DFT results

B2 C2 Mg1 (Pnnm), at 20 gigapascals by HSE06 => calculated band gap 1.58 eV